Task: estimate the BEEF-vdW result for a (001) thin film of HfNb2Ge (thickness ≈ 8 Å, indices referred to the ordered cell).
Answer: work function 4.37 eV

Task: estimate the GGA-PBEsol result for a (1 0 0)-oriented monoclinic La2AlSi surface [P2_1/m] (17.5 Å thick film).
Answer: work function 3.58 eV

Task: estimate the GGA-PBEsol result for a (11-20)-oriented trigonal Sc2HfIr2 surface [P-3m1] (4.5 Å thick film).
Answer: work function 3.60 eV

Q: What does HSE12s give for a (1 0 0)-oriented tetragonal Co2WSi2 surface [I4/mmm] (3.5 Å thick film) (remark: doubtful)?
A: The work function is 4.22 eV.

Task: estimate the GGA-PBEsol result for a (10-11) thin film of LaZn2As2 (≈10-Å-thick layer with the outermost Zn substituted by Li, indices in the ordered crystal's lattice basis).
Answer: work function 2.77 eV

Q: What does GGA-PBEsol give for a (100) thin film of IrB (approximately 8 Å thick, with Pt on the outermost Ir sites)?
A: The work function is 5.19 eV.

Task: estimate the HSE result for the (100) surface of USi2 [I41/amd] (7.7 Å film).
Answer: work function 3.79 eV
In experiments on USi2 (phase not stated), the work function is 3 eV (thermionic emission).

Task: estimate the HSE result for a (1 0 0)-oriented tetragonal Co2PdSi2 surface [P4/mbm] (6.6 Å thick film) (remark: doubtful).
Answer: work function 4.76 eV